We ran rev-vdW-DF2 on the reaction Ru(EtCp)(dmpd)* + O* → Ru(cyclo[C(CHCH3)CHCHCHCH])(dmpd)* + OH* on Ru(0001) (dmpd: 2,4-dimethylpentadienyl) (remark: this method missed its lab check; an adsorbed state has a lower form, perhaps behind a barrier; no saddle, and the path may rise further) and found that its activation energy along the proposed path, from separately adsorbed reactants is 1.40 eV.

We ran r²SCAN on a Zn atom (neighbours O at 2.04, 2.07, 2.23, 2.29 and 2.39 Å; H at 1.71 Å; nearest metal Zn at 2.74 Å; 1.71 Å from the defect) at an O vacancy holding two H (charge 0; as two H on metals; the missing O was bonded to 2 In and 2 Zn; nearest metals Zn at 1.9 Å, In at 2.1 Å, In at 2.2 Å, Zn at 3.0 Å and Zn at 3.3 Å) in a-In-Zn-O (cation ratio In:Zn = 1:2) (remark: such values missed their lab check; a learned potential made the glass) and found that its ⁶⁷Zn quadrupolar coupling constant C_Q is -15.6 MHz and its electric field gradient asymmetry parameter is 0.84.